Calculated properties

an O vacancy near the a-SiO2/monolayer-MoS2 interface (7.5 Å into the amorphous SiO2 from interface 1, at a site bonded to 2 Si) was studied in TASK (remark: one site in one model; one charge is only metastable; the same calculation in HSE06 missed its lab check), where its (+1/0) charge transition level above the VBM of monolayer MoS2 equals -1.19 eV.
an O dangling bond (backed by two Hf) near the interface of amorphous HfO2 on monolayer MoS2 (1.2 Å into the amorphous HfO2 from interface 2) was studied in HSE06+D3(BJ) (remark: one site in one model; a metastable level; this method missed its lab check), where its (0/-1) charge transition level above the VBM of monolayer MoS2 equals 0.25 eV.